Computed values

Q: What does r²SCAN give for an In substitutional on Si (In_Si) in 4H-SiC (space group P6₃mc, #186) (4H polytype, charge -1, on the Si site with 4 C at 1.89 to 1.90 Å, atom: C with 3 Si at 1.83 Å and 1 In at 2.12 Å, 2.1 Å from the defect)?
A: The ground-state Bader charge of C is -2.53 e and the shift in the QTAIM atomic charge of C from its value in the defect-free crystal is 0.20 e.